DFT results

Compound & Space group & System & experiment & Method & Remark & Result \\
\hline
Y₅NiSe₄ & #87 & C-on-Se substitution (C_Se), on 1 of 12 sublattice sites & - & GGA-PBEsol & - & average DOS within approximately ±0.4 eV of the Fermi level 0.604 states/eV per atom \\
SnGeTe₂ & #160 & two-dimensional structure, 1L nanosheet & - & r2SCAN+rVV10 & - & E_form -0.02 eV atom⁻¹ \\
V7Pt & Im-3m & Ni substituting for Pt, 1 in 4 & - & GGA-PBEsol & - & substitution energy 1.37 eV \\
In₄Ga₂AsSb₅ & #156 & Hg-on-In substitution (Hg_In) (site 2 of 4), on 1 of 12 sublattice sites & - & r²SCAN & doubtful & net spin magnetisation per cell 0.095 Bohr magnetons; highest spin moment of any atom 0.011 Bohr magnetons \\
ZrIrP & #189 & - & - & PET-MAD-S 1.6 (machine-learned potential) & - & atomic volume 15.5 Å^3/atom \\
Ir4Rh & R-3m & (10-11) surface, 4.7 Å film & - & r²SCAN & - & surface energy 2.95 J/m^2 \\
ZrPt2Se6 & P-3m1 & Hf substituting for Zr, 1 in 4 & - & r2SCAN+D3(BJ) & - & a-axis length 3.734 Å; cell parameter along the c axis 16.77 Å; ⟨d_NN⟩ (dopant site, 6-fold coordination) 2.658 Å; per-atom volume change ΔV/V_0 0.117 % \\
ScNb₂B₄ & #71 & - & - & HSE & - & calculated band-gap energy 0.00 eV \\
HCrO₂ & #9 & - & HCrO2 (phase not stated): optical gap 3.0 eV (n-type inner layer of passive film on Cr, pH 8.5 buffer, photocurrent spectroscopy) & GW (G0W0@r2SCAN) & - & calculated largest energy gap near the Fermi level 4.104 eV; calculated gap between the highest occupied and lowest unoccupied levels 4.104 eV \\
CuInSn₂ & #123 & - & - & vdW-DF3-opt1 & doubtful: it includes the strain energy of another functional's geometry & E_form 0.07 eV atom⁻¹ \\
CaMg₂Co₉ & #12 & Zn-on-Mg substitution (Zn_Mg), on 1 of 6 sublattice sites & - & GGA-PBEsol & - & substitution energy 0.32 eV \\
(11-20) BaBePH surface & #156 & 9.9 Å slab & - & vdW-DF3-opt1 & - & valence band maximum below the vacuum level 3.80 eV \\
HfV6Ge6 & P6/mmm & - & - & HSE & - & calculated gap between the highest occupied and lowest unoccupied levels 0.000 eV \\
CaMg₅Se₆ & #12 & neutral Se vacancy (V_Se) (site 1 of 2), 36-atom supercell & - & r²SCAN & - & average outward displacement of the defect's nearest neighbors -0.088 Å; greatest distance moved by any host atom 0.199 Å \\
LaY₃Zr₄O₁₄ & #166 & - & - & r²SCAN & - & average electron effective mass 0.78 m₀ \\
V₄Co₅ & #139 & - & - & SevenNet-0 (machine-learned potential) & - & bulk modulus B 196 GPa \\